[r2SCAN meta-GGA] interstitial O at the Si-terminated NiSi2(111)/Si-terminated 3C-SiC(111) coincidence interface, one solute atom per 1.13 nm², with SiC strained 2.9% and 2.9% to fit a 9:13 surface-cell match at 13.9° rotation (remark: this method missed its lab check; an idealized interface, with no sites tried inside the SiC; the conductor would break within itself first; includes a transfer of charge that parted faces wouldn't have): solute-induced change in the work of separation per solute atom in the Rice-Wang model, solute on the SiC side after fracture (negative = embrittling) = -0.38 eV, change in Griffith work of interfacial separation due to the solute, per unit area, solute on the SiC free surface after cleavage = -0.05 J/m^2
[r2SCAN+rVV10//rev-vdW-DF2] Langmuir–Hinshelwood step Al(CH3)3F* + RuF4* → Al(CH3)2F* + Ru(CH3)F4* on Ru(0001) (remark: the same calculation in rev-vdW-DF2 missed its lab check; a bond is so stretched that an adsorbate may be little more than its pieces; a pose with a barely broken bond is lower; the path may not begin at the reactant's pose; only an estimate, as no saddle converged; a reactant or product has no intact minimum; further bonds break past the saddle): E_act vs. separately adsorbed reactants = 1.47 eV
[PBE0-D3(BJ)/SMD//B3LYP-D4] wet-chemical oxidation of SiGeSn by aqueous peracetic acid as modeled at the Si-H bond of the Si(SiH3)(SnH3)(OH)-H cluster, extra explicit H2O: 3, etchant: 1 mol/L, reaction type: multistep oxidation (remark: this method missed its lab check; the change with temperature is unreliable): log10 of the reaction rate per bond in 1/s from the Eyring equation at 80 °C with 1 M etchant = -2.5
[HSE06 on r2SCAN geometries] a-In-Ga-O (cation ratio In:Ga = 1:2), Ga atom (bonded to 4 O; 2.29 Å from the defect) at interstitial H (charge +1; as a hydroxyl; nearest metals Ga at 2.3 Å, In at 2.5 Å, Ga at 2.7 Å, Ga at 2.8 Å and In at 3.1 Å) (remark: such values missed their lab check; a learned potential made the glass): C_Q (e²qQ/h) of ⁷¹Ga = -9.5 MHz
[scalar-relativistic r2SCAN] isolated neutral Ti–I atom pair, putative electronic ground state: HOMO energy at 1.2 Å = -4.11 eV, HOMO energy at 1.3 Å = -3.82 eV, HOMO energy at 1.4 Å = -3.85 eV, HOMO energy at 1.5 Å = -3.28 eV, HOMO energy at 1.6 Å = -3.48 eV, HOMO energy at 1.8 Å = -3.51 eV
[r2SCAN-D4//ωB97X-D3(BJ)] gas-phase dissociative electron attachment e⁻ + SnH(OMe)3 → Sn(OMe)3 + H⁻ (remark: not checked against measurements): thermochemical threshold at 0 K = 2.06 eV
[r2SCAN-D4//rev-vdW-DF2] solid Ga(C8H19N2)Cl2 (C8H19N2 has SMILES CN(C)CC[N-]C(C)(C)C), molecular crystal, space group P21, 2 formula units per primitive cell, hypothetical packing copied from the Al analogue (remark: the same calculation in rev-vdW-DF2 missed its lab check on differences between like compounds): ΔE_sub (static, no vibrations) = 109.5 kJ/mol, ΔH_sub(298 K) estimated as ΔE_static − 2RT = 104.5 kJ/mol, D4 term of the sublimation energy excluding zero-point and thermal effects = 55.8 kJ/mol
[r2SCAN meta-GGA] scandium-doped wurtzite GaN (25% of cation sites), (0001) growth plane, -2% biaxial strain, disorder represented by a single quasi-random Ga36Sc12N48 supercell (remark: not checked against measurements): thickness coupling coefficient kt² = 2.4 %